Computed values

Formula; Space group; System; Functional; Remark; Surface energy per unit area [J m⁻²]; lab value
Fe₆Co(110); #139; 7.9 Å film; MACE-MPA-0 (machine-learned potential); -; 2.44; -
CaCu₉Cd₂(100); #127; 12.4 Å film; HSE06; doubtful: it includes the strain energy of another functional's geometry; 1.21; -
scheelite-type ScVO₄(001); #88; 5.3 Å film; r2SCAN; -; 0.66; -
Ru₂PtNiAl₄(110); #99; 8.5 Å film; r2SCAN; -; 1.92; -
IrPt4Pd3; I4/mmm; (100) surface, 7.8 Å film; LDA; doubtful: it includes the strain energy of another functional's geometry; 2.64; -
BaSr₂Mg₂In₂(112̄0); #166; 10.4 Å film; PBEsol; -; 0.65; -
MgHgS₂(100); #33; 10.6 Å film; HSE06; -; 0.36; -
Ge3SSeTe; Cm; (010) surface, 4.0 Å film; r2SCAN; doubtful: it includes the strain energy of another functional's geometry; 0.13; -
Pt₈Ni(001); #139; 7.7 Å film; HSE06; doubtful: it includes the strain energy of another functional's geometry; 1.85; -
K₂MoO₂S₂(001); #15; 8.2 Å film; WC; doubtful: it includes the strain energy of another functional's geometry; 0.15; -
Nb₂Al₃(001); #12; 14.3 Å film; PET-OMat-S (machine-learned potential); -; 2.50; -
Cs₂UBr₆(111); #225; 6.4 Å film; r2SCAN; doubtful: it includes the strain energy of another functional's geometry; 0.09; -
brookite (TiO₂); -; (010) surface, 13.8 Å film; PBEsol; -; 1.02; TiO2 (brookite, Pbca): mean surface energy 1 J/m² (calorimetry)
RbCaCl₃(100); #127; 7.4 Å film; WC; -; 0.28; -
CaSe₂O₅(001); #15; 5.4 Å film; r2SCAN+D3(BJ); -; 0.36; -
TaNiSi; P-62m; (10-10) surface, 15.9 Å film; HSE06; doubtful: it includes the strain energy of another functional's geometry; 2.96; -
Ti2Nb2CN3; C2/m; (010) surface, 7.6 Å film; r2SCAN+SOC; doubtful: it includes the strain energy of another functional's geometry; 2.94; -
Zr₅Ti₄Ir₄(110); #87; 14.9 Å film; PBEsol; -; 2.22; -
BaNiGe; Pnma; (010) surface, 4.2 Å film; PBEsol; -; 1.13; -
MgZn₃Se₃Te(112̄0); #160; 10.3 Å film; LDA; doubtful: it includes the strain energy of another functional's geometry; 0.45; -
CaVGe3; P63/mmc; (11-20) surface, 6.1 Å film; PBEsol; -; 1.40; -
TaPd₂(001); #139; 4.2 Å film; HSEsol; doubtful: it includes the strain energy of another functional's geometry; 2.53; -
Fe4RhPd4; I4/mmm; (100) surface, 7.9 Å film; r2SCAN; -; 2.01; -
Y₂Pt₆Al(001); #12; 6.0 Å film; PET-MAD-S 1.6 (machine-learned potential); -; 0.97; -
ScPd₅Ag₂(100); #139; 4.0 Å film; HSE06; doubtful: it includes the strain energy of another functional's geometry; 1.35; -
LaPdGa₂Si(100); #44; 8.4 Å film; r2SCAN+SOC; -; 1.19; -
Zr4NS; I41md; (110) surface, 8.4 Å film; optB86b-vdW; doubtful: it includes the strain energy of another functional's geometry; 1.99; -
FePt₂Ni₂(112̄0); #160; 8.0 Å film; r2SCAN+rVV10; doubtful: it includes the strain energy of another functional's geometry; 2.48; -
Pt3PdNi4; P4mm; (110) surface, 9.5 Å film; HSE06; doubtful: it includes the strain energy of another functional's geometry; 1.57; -
Sc₆Ga₂N(111); #225; 15.0 Å film; HSEsol; doubtful: it includes the strain energy of another functional's geometry; 1.38; -
ScAuZnIn(110); #216; 11.7 Å film; WC; doubtful: it includes the strain energy of another functional's geometry; 1.03; -
Y₅CuGa₄(110); #123; 7.4 Å film; HSE06; doubtful: it includes the strain energy of another functional's geometry; 1.10; -